Computed values

With r2SCAN+rVV10, we obtain for CdZn4Te4S (Imm2) a linear pressure coefficient of Eg of 71.6 meV/GPa, a computed hydrostatic deformation potential of the gap (dE_g/dlnV) of -3.88 eV, a computed direct-gap volume deformation potential aV of -3.88 eV and a B of 54.2 GPa.
With r2SCAN + spin-orbit coupling, we obtain for CsRbTl2Cl4 (P2/m) a SOC-induced valence-band spin splitting of 0.00 meV, an α (VB spin splitting) of 0.00 eV Å, a conduction-band spin splitting of 0.00 meV and a conduction-band spin-splitting coefficient α of 0.00 eV Å.
With r²SCAN, we obtain for FeCo7Ir2 (P-1) a partial DOS of Fe 3d states at EF per eV and Fe atom of 0.44, a partial DOS of Co 3d states at EF per eV and Co atom of 0.64 and a partial DOS of Ir 5d states at EF per eV and Ir atom of 0.48.
With r2SCAN+U, we obtain for HfV2O6 (C2/m) an electron occupation of the 5d subshell per hafnium atom of 1.6, a VBM-referenced center of mass of the occupied Hf 5d partial DOS of -5.10 eV, an electron occupation of the 3d subshell per vanadium atom of 3.0, a VBM-referenced center of mass of the occupied V 3d partial DOS of -3.93 eV, an electron occupation of the 2p subshell per oxygen atom of 4.9 and a VBM-referenced center of mass of the occupied O 2p partial DOS of -4.28 eV.
Calculations on Nb2O2(SO4)3 (Pna21) with r²SCAN yield an energy above hull (E_hull) of 0.0 meV/atom, an atomization energy per atom of 5.11 eV atom⁻¹ and a crystal density of 3.27 g cm⁻³.
Calculations on Zr2PdZn (I4/mmm) with r²SCAN yield an ε2^inter(3 eV) of 11 and an ε2^inter(5 eV) of 6.5.
Calculations on Fr2RbTaPo4 (I-42m) with r2SCAN+rVV10 yield an electron occupation of the 4p subshell per rubidium atom of 6.0, a VBM-referenced center of mass of the occupied Rb 4p partial DOS of -11.16 eV, an electron occupation of the 5d subshell per tantalum atom of 3.7, a VBM-referenced center of mass of the occupied Ta 5d partial DOS of -1.62 eV, an electron occupation of the 6p subshell per polonium atom of 4.7 and a VBM-referenced center of mass of the occupied Po 6p partial DOS of -1.21 eV.
Calculations on Mn2Ge (Pnma) with r²SCAN yield a largest spin magnetic moment in an atom-centered sphere of 3.77 μ_B, an avg. spin splitting (VBM − 1 eV to VBM) of 0.079 eV, a mean spin splitting ⟨ΔEs⟩ of the empty bands (lowest 1 eV) of 0.086 eV, a max. current spin polarization P_max of 14 % and an energy difference E_non-AM − EAM between the most stable non-altermagnetic and altermagnetic orders of 6.9 meV per magnetic atom.